TiMoS4 [P-6m2], neutral Mo-on-Ti antisite, 24-atom cell
functional: PBE+D3(BJ)
density of states within about 0.4 eV of the Fermi level: 0.340 states/eV per atom

BiSbTe3 [P2/m], sheet, 2 layers
functional: PBE+D3(BJ)
computed band gap: 0.45 eV

orthorhombic SrI2 (strontium diiodide) [Pnma], (100) slab, 18.9 Å thin film
functional: PBE
mean distance to the nearest neighbour: 3.345 Å
distance between the film's outermost nuclei: 16.07 Å
shortest distance between two atoms: 3.279 Å

rhombohedral HfZrCN [R3m]
functional: PBE
lattice constant a: 3.270 Å
lattice constant c: 16.06 Å

MgO, (10-10) film, about 12 Å thick
functional: PBEsol
computed smallest direct gap: 3.090 eV

trigonal Cu2InGaO4 [P-3m1], Sn(Ga), substitution level 1/4
functional: PBE
remark: doubtful
change in volume per atom: 3.808 %

InTe [P63/mmc], Pb substituting for In, under -1.2% of biaxial strain in the (0001) plane, 1 in 16
functional: LAK
remark: doubtful: the moment doesn't fit the electron count, so bands are partly filled on this k-mesh
net spin moment of the cell: 0.778 μB
largest spin moment on one atom: 0.135 μB

orthorhombic CoAg2Cu [Ama2]
functional: EAM (force field)
lowest optical phonon at the zone centre (negative if imaginary): 67.28 cm⁻¹